Formula  Space group  System  Functional  Remark  Result
rutile GeO2  P42/mnm  Ir on Ge's site, in its lowest form at each charge  r2SCAN  not checked against measurements  Ω_rel for q = +1 with EF at the valence-band maximum 4.6 Å3; ΔV_rel (q = +1, EF = EC) 12.9 Å3
tantalum carbide Ta2C  P-3m1  interstitial Cl diffusion, minimum-energy state with Cl replacing and expelling an C atom, at the highest saddle for diffusion within the (001) plane, 4 Ta and 1 C around Cl  r2SCAN  rough, from a coarse k-mesh  V_rel 19.0 Å3
zirconium silicide Zr2Si  I4/mcm  O–vacancy complex (O_i–V_Zr)  r2SCAN  -  relaxation volume in a 192-site supercell 1.7 Å3; shortest defect–Zr distance 2.03 angstrom; separation between the O defect and the vacancy center 1.79 angstrom
C  Fd-3m  O on C's site next to S on C's site, in its lowest form at each charge  HSE06  -  Ω_rel for q = +2 with EF at the valence-band maximum 10.0 Å3; ΔV_rel (q = +2, EF = EC) 11.7 Å3; sensitivity of the defect formation energy to biaxial tensile strain in the (001) plane, charge state +2, electron chemical potential at the VBM -515 meV/%; strain derivative of the defect formation energy for uniaxial stress along [110] (tensile strain positive), charge state +2, EF at the VBM, minimum over defect orientations -353 meV/%; maximum strain derivative of the defect formation energy over orientations, uniaxial tension along [110], charge state +2, Fermi level at the VBM -157 meV/%
diamond cubic Si  -  Ga–Fe complex (Ga_Si–Fe_i), ground-state configuration in each charge state  HSE06  -  relaxation volume of the defect with charge 0 7.9 Å3; slope of the defect formation energy versus biaxial strain in the (001) plane (tensile positive) for charge state 0 -61 meV/%; dE_f/dε for uniaxial stress ∥ [110] (ε > 0 in tension, q = 0, min. over orientations) -34 meV/%; dE_f/dε for uniaxial stress ∥ [110] (ε > 0 in tension, q = 0, max. over orientations) -22 meV/%
nickel silicide NiSi  Pnma  C interstitial (C_i), alternative low-energy site, C coordinated by 4 Si and 2 Ni, host Ni displaced off lattice sites, 0.78 Å from the nearest ideal Ni site  r2SCAN  rough, from a coarse k-mesh  V_rel 7.7 Å3
ZB GaAs  -  Te–vacancy complex (TeAs–VGa), ground-state configuration in each charge state  DD-r²SCAN  -  Ω_rel for q = -1 with EF at the valence-band maximum -3.1 Å3; ΔV_rel (q = -1, EF = EC) -21.3 Å3; lowest (most negative or least positive) strain derivative of the formation energy among defect orientations, (001) biaxial tension, charge state -1, Fermi level at the valence band maximum 7 meV/%; upper bound over defect orientations of the formation energy change per unit tensile biaxial strain in the (001) plane, charge -1, Fermi level at VBM 21 meV/%; strain derivative of the defect formation energy for uniaxial stress along [110] (tensile strain positive), charge state -1, EF at the VBM, minimum over defect orientations -18 meV/%; maximum strain derivative of the defect formation energy over orientations, uniaxial tension along [110], charge state -1, Fermi level at the VBM 26 meV/%
β-Ga2O3  C2/m  Ca on Ga's site next to Zr on Ga's site, in its lowest form at each charge  HSEsol  not checked against measurements  relaxation volume of the defect with charge 0 20.4 Å3; slope of the defect formation energy versus biaxial strain in the (001) plane (tensile positive) for charge state 0 -346 meV/%; strain derivative of the defect formation energy under uniaxial tension along [100], charge state 0 -75 meV/%
B4 ZnO  -  Na–Na complex (NaZn–NaZn), ground-state configuration in each charge state  HSEsol  the pair may not be bound; not checked against measurements  Ω_rel for q = -2 with EF at the valence-band maximum 9.9 Å3; ΔV_rel (q = -2, EF = EC) 5.2 Å3; sensitivity of the defect formation energy to biaxial tensile strain in the (001) plane, charge state -2, electron chemical potential at the VBM -119 meV/%; strain derivative of the defect formation energy for uniaxial stress along [100] (tensile strain positive), charge state -2, EF at the VBM, minimum over defect orientations -34 meV/%; maximum strain derivative of the defect formation energy over orientations, uniaxial tension along [100], charge state -2, Fermi level at the VBM -32 meV/%
ordered Hf0.5Zr0.5O2  Pc  Mg–Y complex (MgHf–YHf), ordered alloy, ground-state structure in each charge state  r2SCAN  not checked against measurements  Ω_rel for q = -1 with EF at the valence-band maximum 7.4 Å3; ΔV_rel (q = -1, EF = EC) 5.3 Å3; sensitivity of the defect formation energy to biaxial tensile strain in the (001) plane, charge state -1, electron chemical potential at the VBM -44 meV/%; strain derivative of the defect formation energy under uniaxial tension along [100], charge state -1, Fermi level at the VBM 74 meV/%
wurtzite AlN  -  Sc–Sc complex (ScAl–ScAl), ground-state configuration in each charge state  r2SCAN  not checked against measurements  relaxation volume of the defect with charge 0 13.9 Å3; slope of the defect formation energy versus biaxial strain in the (001) plane (tensile positive) for charge state 0 -372 meV/%; dE_f/dε for uniaxial stress ∥ [100] (ε > 0 in tension, q = 0, min. over orientations) -135 meV/%; dE_f/dε for uniaxial stress ∥ [100] (ε > 0 in tension, q = 0, max. over orientations) -131 meV/%
monoclinic HfO2  -  In–Ti complex (InHf–TiHf), ground-state configuration in each charge state  DD-r²SCAN  not checked against measurements  Ω_rel for q = -1 with EF at the valence-band maximum -0.4 Å3; ΔV_rel (q = -1, EF = EC) -1.6 Å3; sensitivity of the defect formation energy to biaxial tensile strain in the (001) plane, charge state -1, electron chemical potential at the VBM 54 meV/%; strain derivative of the defect formation energy under uniaxial tension along [100], charge state -1, Fermi level at the VBM -34 meV/%
c-BN  -  C–O complex (CB–ON), ground-state configuration in each charge state  HSE06  not checked against measurements  relaxation volume of the defect with charge 0 1.5 Å3; slope of the defect formation energy versus biaxial strain in the (001) plane (tensile positive) for charge state 0 -59 meV/%; dE_f/dε for uniaxial stress ∥ [110] (ε > 0 in tension, q = 0, min. over orientations) -120 meV/%; dE_f/dε for uniaxial stress ∥ [110] (ε > 0 in tension, q = 0, max. over orientations) 61 meV/%
cubic Sc2O3  Ia-3  N–Zr complex (NO–ZrSc), ground-state configuration in each charge state  HSE06  not checked against measurements  relaxation volume of the defect with charge 0 3.5 Å3; lower bound over defect orientations of the formation energy change per unit tensile biaxial strain in the (001) plane, defect charge 0 -49 meV/%; biaxial strain coefficient of the defect formation energy ((001) plane, tensile positive), highest value over all orientations, charge state 0 -40 meV/%; dE_f/dε for uniaxial stress ∥ [110] (ε > 0 in tension, q = 0, min. over orientations) -29 meV/%; dE_f/dε for uniaxial stress ∥ [110] (ε > 0 in tension, q = 0, max. over orientations) -7 meV/%
rhodium silicide RhSi  Pnma  interstitial Br diffusion, equilibrium configuration Br replacing Si (host Si ejected), highest transition state on the [010] path, 2 Rh and 3 Si nearest neighbours, Si sublattice displaced off ideal sites  r2SCAN  rough, from a coarse k-mesh  V_rel 29.7 Å3
monoclinic ZrO2  P21/c  Nb–Y complex (NbZr–YZr), ground-state configuration in each charge state  HSEsol  not checked against measurements  Ω_rel for q = -1 with EF at the valence-band maximum 5.4 Å3; ΔV_rel (q = -1, EF = EC) 4.4 Å3
ruthenium silicide RuSi  Pm-3m  Ar interstitial (Ar_i), lowest-energy site, Ar kicks out Si and occupies its site, Ar coordinated by 8 Ru and 7 Si, host Si displaced off-lattice  r2SCAN  rough, from a coarse k-mesh  V_rel 34.3 Å3
hexagonal GaN  -  Sn–vacancy complex (SnGa–VN), ground-state configuration in each charge state  r2SCAN  not checked against measurements  Ω_rel for q = +2 with EF at the valence-band maximum 7.3 Å3; ΔV_rel (q = +2, EF = EC) 18.7 Å3; sensitivity of the defect formation energy to biaxial tensile strain in the (001) plane, charge state +2, electron chemical potential at the VBM -176 meV/%; strain derivative of the defect formation energy for uniaxial stress along [100] (tensile strain positive), charge state +2, EF at the VBM, minimum over defect orientations -84 meV/%; maximum strain derivative of the defect formation energy over orientations, uniaxial tension along [100], charge state +2, Fermi level at the VBM -47 meV/%
MgO  Fm-3m  F on O's site next to Ti on Mg's site, in its lowest form at each charge  DD-r²SCAN  the pair may not be bound; not checked against measurements  Ω_rel for q = +2 with EF at the valence-band maximum 5.9 Å3; ΔV_rel (q = +2, EF = EC) 26.7 Å3
3C-SiC  -  Al–Al complex (AlSi–AlSi), ground-state configuration in each charge state  HSE06  not checked against measurements  relaxation volume of the defect with charge 0 7.3 Å3; lower bound over defect orientations of the formation energy change per unit tensile biaxial strain in the (001) plane, defect charge 0 -168 meV/%; biaxial strain coefficient of the defect formation energy ((001) plane, tensile positive), highest value over all orientations, charge state 0 -86 meV/%; dE_f/dε for uniaxial stress ∥ [110] (ε > 0 in tension, q = 0, min. over orientations) -116 meV/%; dE_f/dε for uniaxial stress ∥ [110] (ε > 0 in tension, q = 0, max. over orientations) 26 meV/%
cubic Y2O3  Ia-3  interstitial Ti, in the lowest form on its migration path  HSE06  not checked against measurements  Ω_rel for q = +2 with EF at the valence-band maximum 9.1 Å3; ΔV_rel (q = +2, EF = EC) 18.4 Å3
α-Al2O3  R-3c  Pt interstitial (Pt_i), lowest-energy structure on the migration pathway  HSE06  depends on the cell's size; a rival form or path lies close; not checked against measurements  relaxation volume of the defect with charge 0 24.7 Å3
zinc-blende GaP  F-43m  S on P's site next to a vacancy of Ga, in its lowest form at each charge  DD-r²SCAN  not checked against measurements  Ω_rel for q = -2 with EF at the valence-band maximum -10.9 Å3; ΔV_rel (q = -2, EF = EC) -5.2 Å3; sensitivity of the defect formation energy to biaxial tensile strain in the (001) plane, charge state -2, electron chemical potential at the VBM 71 meV/%; strain derivative of the defect formation energy for uniaxial stress along [110] (tensile strain positive), charge state -2, EF at the VBM, minimum over defect orientations 32 meV/%; maximum strain derivative of the defect formation energy over orientations, uniaxial tension along [110], charge state -2, Fermi level at the VBM 37 meV/%
NbAl3  I4/mmm  N migration by the interstitial mechanism, at the highest saddle for diffusion in three dimensions, N next to 3 Al and 1 Nb  r2SCAN  rough, from a coarse k-mesh  V_rel 11.4 Å3
low quartz (SiO2)  -  P–Sn complex (PSi–SnSi), ground-state configuration in each charge state  HSE06  not checked against measurements  Ω_rel for q = +1 with EF at the valence-band maximum 0.2 Å3; ΔV_rel (q = +1, EF = EC) 17.0 Å3; sensitivity of the defect formation energy to biaxial tensile strain in the (001) plane, charge state +1, electron chemical potential at the VBM 9 meV/%; strain derivative of the defect formation energy for uniaxial stress along [100] (tensile strain positive), charge state +1, EF at the VBM, minimum over defect orientations -24 meV/%; maximum strain derivative of the defect formation energy over orientations, uniaxial tension along [100], charge state +1, Fermi level at the VBM 40 meV/%
zinc-blende ZnSe  F-43m  Co on Zn's site, in its lowest form at each charge  r2SCAN  not checked against measurements  relaxation volume of the defect with charge 0 -2.2 Å3; slope of the defect formation energy versus biaxial strain in the (001) plane (tensile positive) for charge state 0 8 meV/%; strain derivative of the defect formation energy under uniaxial tension along [110], charge state 0 4 meV/%
vanadium silicide VSi2  P6222  fluorine trapped by the vanadium vacancy, F adjacent to 3 Si  r2SCAN  rough, from a coarse k-mesh  V_rel 4.6 Å3
molybdenum silicide Mo3Si  Pm-3n  Br interstitial (Br_i), most favorable site, Br coordination: 1 Si + 3 Mo, host Si off-lattice  r2SCAN  rough, from a coarse k-mesh  V_rel 26.3 Å3
rutile SnO2  P42/mnm  In on Sn's site next to Nb on Sn's site, in its lowest form at each charge  r2SCAN  not checked against measurements  relaxation volume of the defect with charge 0 2.0 Å3; slope of the defect formation energy versus biaxial strain in the (001) plane (tensile positive) for charge state 0 -41 meV/%; strain derivative of the defect formation energy under uniaxial tension along [100], charge state 0 -8 meV/%
Cu-Al compound CuAl2  I4/mcm  N–vacancy complex (N_i–V_Cu)  r2SCAN  -  relaxation volume in a 192-site supercell 0.5 Å3; shortest defect–Al distance 1.87 angstrom; separation between the N defect and the vacancy center 2.81 angstrom
beta-Si3N4  P63/m  B–Ge complex (BSi–GeSi), ground-state configuration in each charge state  DD-r²SCAN  not checked against measurements  Ω_rel for q = -1 with EF at the valence-band maximum -2.9 Å3; ΔV_rel (q = -1, EF = EC) -5.2 Å3; sensitivity of the defect formation energy to biaxial tensile strain in the (001) plane, charge state -1, electron chemical potential at the VBM 85 meV/%; strain derivative of the defect formation energy for uniaxial stress along [100] (tensile strain positive), charge state -1, EF at the VBM, minimum over defect orientations 18 meV/%; maximum strain derivative of the defect formation energy over orientations, uniaxial tension along [100], charge state -1, Fermi level at the VBM 32 meV/%
hexagonal La2O3  P-3m1  Hf–O complex (Hf_La–O_i), ground-state configuration in each charge state  r2SCAN  not checked against measurements  Ω_rel for q = +1 with EF at the valence-band maximum 3.2 Å3; ΔV_rel (q = +1, EF = EC) 3.5 Å3; sensitivity of the defect formation energy to biaxial tensile strain in the (001) plane, charge state +1, electron chemical potential at the VBM 81 meV/%; strain derivative of the defect formation energy for uniaxial stress along [100] (tensile strain positive), charge state +1, EF at the VBM, minimum over defect orientations -30 meV/%; maximum strain derivative of the defect formation energy over orientations, uniaxial tension along [100], charge state +1, Fermi level at the VBM 76 meV/%